B1 In1 Ti1 (space group P-6m2) / r²SCAN / bulk modulus: 127 GPa
Co1 Ni1 (space group R-3m) / r²SCAN / bulk modulus: 224 GPa